First-principles data

Formula & Case & Theory & Remark & Mean length of the stretching bonds [Å] \\
\hline
silicon (001) (clean, 2x1 reconstruction) & band of the symmetric Si-Cl stretch of Cl bonded to Si (mixed with the skeletal bend at SiH bonded to C and two Cl; one mode per cell) at the reacting site after the step SiH2Cl2(g) → SiHCl2* + H* (at the two atoms of one dimer (bare Si and bare C)), 2.4 nm² per periodic cell & GGA-PBEsol & the product may have lower forms & 2.059 \\
a-SiO$_{2}$ terminated by OH at an areal density of 4.1 nm⁻² & band of the O-C stretch of CH3 bonded to O (mixed with the bend of OH bonded to Si; skeletal bend at Si bonded to C and three O; 2 modes per cell) at the reacting site after the step O-H* + Si(nPr)(OMe)3 → O-Si(nPr)(OMe)2* + MeOH, 1.5 nm² per periodic cell & rev-vdW-DF2 & one small patch, and a learned potential made the glass; the product may have lower forms & 1.444 \\